Calculated properties

When Ti4CoAlN2 [P-6m2] (at 4.5 GPa) is calculated with DFT-r2SCAN, the volumetric strain is -2.288 %.
When NaAuRe2O8 [I-4] (pressure: 6 GPa) is calculated with DFT-PBEsol, the volumetric strain is -10.24 %.
We ran DFT-PBE on CuS [P42/mmc] (at 10 GPa) and found that its volumetric strain is -10.60 %.
We ran DFT-PBEsol on La2CoSnO6 [P4/mmm] (at 6 GPa) and found that its volumetric strain is -3.099 %.